Within HSE06 on r²SCAN geometries, a Zn atom (bonded to 5 O; 2.68 Å from the defect) at interstitial H (charge -1; as H on metal; nearest metals In at 2.1 Å, In at 2.1 Å, Zn at 2.7 Å, Ga at 2.7 Å and In at 2.7 Å) in amorphous InGaZnO4 (remark: such values missed their lab check; a learned potential made the glass; usually not the lowest form at this charge) is found to have a quadrupole coupling C_Q of ⁶⁷Zn of -19.2 MHz.